Simulation summary

* hydroxylated monoclinic HfO2(-111), with 2.3 terminal OH and 2.3 bridging OH per nm², surface Hf atom (bonded to 6 O, and to N of the adsorbate; 1.5 Å below the adsorbate-free surface's top heavy atom; one of 2 alike) beside intact adsorbed SiH2(NHtBu)2, coverage 0.76 per nm²: r2SCAN on r2SCAN+rVV10 geometries Bader charge of Hf (ground state) 2.64 e, Bader charge of Hf (with the core hole, counting its charge) 2.76 e, range of the initial-state Hf 4f7/2 shifts over the like atoms (highest less lowest) 0.28 eV